Simulation summary

[HSEsol] tetragonal Ba2O6TiZr [P4/mmm], uniaxial [110] strain of -1%: calculated smallest direct gap = 3.801 eV
[vdW-DF2] hexagonal AlBN2 [P-6m2]: calculated band gap = 2.33 eV
[PET-OMat-S (machine-learned potential)] Ti2GeSi3 [P2/c], +2% biaxial strain in the (001) plane: volume = 15.1 Å³/atom
[PBEsol] monoclinic Al2GaInP4 [Cm], (001)-plane biaxial strain: -4.5%: lattice constant a = 12.46 Å, lattice constant b = 3.756 Å, lattice constant c = 7.033 Å, density = 3.690 g/cm³, mean distance to the nearest neighbour = 2.334 Å, shortest distance from Ga to its first shell of neighbours = 2.296 Å
[PET-OMAD-S (machine-learned potential)] tetragonal AlInN5Sc3 [I4mm]: formation energy = -1.40 eV/atom
[PBE+D3(BJ)] hexagonal ReS4Sn [P-6m2]: bulk modulus = 53 GPa
[PET-OMAD-S (machine-learned potential)] rhombohedral Al4C6Hf3 [R-3m]: formation energy = -0.51 eV/atom
[PET-OMAD-S (machine-learned potential)] hexagonal Al3CuS3Te2 [P-62m] (remark: without LO-TO splitting): highest zone-center phonon = 455 cm-1
[TPSS] rhombohedral N5VZr4 [R-3m]: density of states within about 0.2 eV of the Fermi level = 0.449 states/eV per atom
[PET-OMat-S (machine-learned potential)] RuCoNi2Si8 [P2/m]: volume = 13.7 Å³/atom
[RPBE+U] trigonal ClMn2P [P3m1], spin-unpolarized: density of states within about 0.2 eV of the Fermi level = 0.577 states/eV per atom, mean Fermi velocity = 1.677 10⁵ m/s
[r²SCAN] trigonal CGeSiSn [P3m1]: density of states within about 0.4 eV of the Fermi level = 0.280 states/eV per atom
[PBEsol] monoclinic ordered InAs0.75Sb0.25 [Cm], (001)-plane biaxial strain: +1%: lattice constant a = 16.41 Å, lattice constant b = 4.421 Å, lattice constant c = 7.538 Å, density = 5.558 g/cm³, mean distance to the nearest neighbour = 2.669 Å, shortest distance from As to its first shell of neighbours = 2.641 Å
[r²SCAN] As2Sb2SeTe5 [Pm] (remark: doubtful: the k-points may have missed a band edge, or a crossing of bands): calculated band gap = 0.25 eV
[PBE+D4] Ga2SeS [P-6m2]: hole mass (harmonic mean over directions) = 0.288 m_e
[PET-MAD-S 1.6 (machine-learned potential)] Sc2YN3 [C2/m]: shear modulus (Hill average) = 140.3 GPa, Young's modulus (Hill average) = 328.9 GPa
[PBE] AlGaZnO4 [R3m]: volume = 10.7 Å³/atom
[PBE+D3] monoclinic AlGaIn2Sb4 [Cm] (remark: doubtful): shear modulus (Hill average) = 23.05 GPa, Young's modulus (Hill average) = 59.25 GPa, Poisson's ratio (Hill average) = 0.285, Vickers hardness (empirical estimate) = 3.481 GPa, longitudinal speed of sound in a polycrystal = 3.857 km/s, transverse speed of sound in a polycrystal = 2.115 km/s
[r²SCAN] trigonal Bi2CaMg2 [P-3m1], under biaxial strain of +1% in the (0001) plane, other dimensions fixed: lowest optical phonon at the zone centre (negative if imaginary) = 57.32 cm⁻¹
[SevenNet-l3i5 (machine-learned potential)] Cr2CoTl [Fm-3m]: formation energy = 0.57 eV/atom
[EAM (force field)] orthorhombic MoTaTiW [Cmm2], (010)-plane biaxial strain: +1.6%: volume = 17.0 Å³/atom
[PBEsol] rhombohedral AlInO3 [R3c]: calculated band gap = 2.24 eV
[PET-OMat-S (machine-learned potential)] tetragonal ordered Al0.2Sc0.8N [I4/m]: bulk modulus = 201 GPa
[HSE06@PBE] orthorhombic GeSi5 [Imm2], +1.2% [100]/[001] shear strain: calculated smallest direct gap = 1.649 eV